SiH3(NiPr2) adsorbed on amorphous SiO2 with 4.1 OH per nm², coverage 0.69 per nm², intact
functional: HSE06-D3//r2SCAN+rVV10
remark: the same calculation in r2SCAN+rVV10 missed its lab check; one small patch, and a learned potential made the glass; the surface is metastable, as it has a lower form; at best metastable, as a reacted form is lower in r2SCAN+rVV10
ΔE_ads (negative means binding): -0.91 eV

EtCOOH adsorbed on bare β-Mo2N(001), molecular adsorption, coverage 0.69 nm⁻²
functional: r2SCAN+rVV10 in VASP
remark: this method missed its lab check; the surface is metastable, as it has a lower form
ΔE_ads (negative means binding): -1.98 eV

1,2,4-triazole adsorbed on W(110), with half a layer of O in threefold hollows (2×1), molecular adsorption, coverage 0.88 nm⁻²
functional: rev-vdW-DF2
remark: not checked against measurements; at best metastable, as a reacted form is lower in r2SCAN+rVV10
ΔE_ads (negative means binding): -1.22 eV

adsorbed HCl on bare Re(0001), molecular adsorption, coverage 0.95 nm⁻²
functional: vdW-DF2
remark: the same calculation in r2SCAN+rVV10 missed its lab check; at best metastable, as a reacted form is lower in r2SCAN+rVV10
ΔE_ads (negative means binding): -0.18 eV

PH₃ on amorphous Al₂O₃ with fluorine at 7.2 per nm², molecular adsorption, coverage 0.90 nm⁻²
functional: rev-vdW-DF2//r2SCAN+rVV10
remark: not checked against measurements; one small patch, and a learned potential made the glass; the surface is metastable, as it has a lower form
ΔE_ads (negative means binding): -0.80 eV

SiH4 adsorbed on diamond(111), with one H on each top C atom, coverage 1.14 per nm², intact
functional: CCSD(T)-corrected RPA+rSE//r2SCAN+rVV10
remark: not checked against measurements
ΔE_ads (negative means binding): -0.15 eV

MoO₂Br₂ adsorbed on Mo(110) with an Br precoverage of 5.3 nm⁻², slab cell with a surface area of 1.12 nm²
functional: r2SCAN+rVV10//rev-vdW-DF2
remark: the same calculation in rev-vdW-DF2 missed its lab check on clean surfaces; the layer rearranges into a higher form than its reference, and a lower one may exist
binding energy to the surface (negative if bound): -4.13 eV

atomic H adsorbed on bare GaSb(110), coverage 0.63 per nm²
functional: RPBE-D3//r2SCAN+rVV10
remark: the same calculation in r2SCAN+rVV10 missed its lab check; a self-trapped state could be lower; the gap nearly closes, so it's sensitive to the cell and method
ΔE_ads (negative means binding): -1.80 eV
adsorption energy E_ads, with ½ E(H₂) as the adsorbate reference: 0.49 eV